Calculated properties

At the DD-PBE0 on HSE06 geometries level, a Mg–Al defect pair (Mg$_{\mathrm{Ga}}$–Al$_{\mathrm{Ga}}$) in beta-gallium(III) oxide [C2/m, no. 12] (charge +1, spin 1, on the Ga site with 6 O at a mean 2.00 Å and the Ga site with 6 O at a mean 2.00 Å, about C1 symmetry, nucleus: Ga with 4 O at 1.81 to 1.92 Å, 1.92 Å from the atom with the most spin) shows a quadrupole coupling eQVzz/h of ⁶⁹Ga of 34.1 MHz and a net spin on the atom (in its Voronoi cell) of -0.005 electrons.
At the r2SCAN on HSE06 geometries level, a N–Fe defect pair (N$_{\mathrm{i}}$–Fe$_{\mathrm{Ga}}$) in α-gallium nitride (charge +2, spin 2, about C1 symmetry, nucleus: Ga with 4 N at 1.94 to 1.97 Å, 3.26 Å from the atom with the most spin) (remark: may be spin-contaminated; the sign means little, as η is near 1) shows a quadrupole coupling eQVzz/h of ⁶⁹Ga of 6.80 MHz.